Calculated properties

interstitial Ti in amorphous Al3O3N, charge state 0, averaged over the lowest-energy site in each cell; r2SCAN (remark: not checked against measurements; a learned potential made the glass); solution energy with bulk titanium as the reference state: 1.88 eV; E_sol (ref. free Ti atom): -2.77 eV